Computed values

crystal; system; method; remark; ω_harm [1/cm]
otherwise H-covered Si(110); band of the Si-H stretch of SiH bonded to Ge and two Si (one mode per cell) at the reacting site after the step Cl* + H* → HCl(g) (at two bonded surface atoms (Ge-Cl and Ge-H)), 1.3 nm² cell; DFT (PBEsol); the product may have lower forms; 2061